HSE06 hybrid DFT gives K2TlPO4 [#121] a theoretical density of 4.315 g/cm3, a nearest-neighbor distance averaged over all atoms of 1.993 Å, an a of 6.400 Å, a lattice parameter c of 7.094 Å and a mean bond length between the K site and its 4 nearest neighbours of 2.624 Å.

r2SCAN meta-GGA predicts that AlAg2InO4 [P-3m1] has a theoretical density of 6.825 g/cm3, a nearest-neighbor distance averaged over all atoms of 2.058 Å, an a of 3.071 Å, a lattice parameter c of 12.56 Å and a mean bond length between the Al site and its 6 nearest neighbours of 1.991 Å.

r2SCAN meta-GGA predicts that Ta2Al5Co [Cmmm] (remark: not the ground state) has a theoretical density of 7.520 g/cm3, a nearest-neighbor distance averaged over all atoms of 2.670 Å, an a of 5.386 Å, a cell parameter along the b axis of 8.452 Å, a lattice parameter c of 5.391 Å and an avg. distance from Al to its 12 NNs of 2.796 Å.

HSE06 hybrid DFT predicts that PbLa2TiO6 [R-3] has a theoretical density of 6.981 g/cm3, a nearest-neighbor distance averaged over all atoms of 2.104 Å, an a of 6.075 Å, a lattice parameter c of 14.04 Å and a mean bond length between the Pb site and its 6 nearest neighbours of 2.505 Å.